Calculated properties

At the r2SCAN level, the lead telluride PbTe in P6̄m2 shows an electronic density of states near the Fermi level (within about 0.2 eV) of 0.258 states/eV per atom and a ⟨v_F⟩ of 5.118 10⁵ m/s.

At the revPBE+D3(BJ) level, the beryllium mercury sulfide BeHgS₂ in P4̄m2 shows a calculated VBM–CBM gap of 1.3 eV.

According to LDA, the aluminum nitride AlN has a calculated VBM–CBM gap of 4.4 eV. Measurements on it find a band gap of 6.0 eV (wurtzite, 300 K).

According to LDA, the indium aluminum antimonide InAlSb₂ in P4̄m2 (-0.75% (001) biaxial strain) has a calculated VBM–CBM gap of 0.4 eV.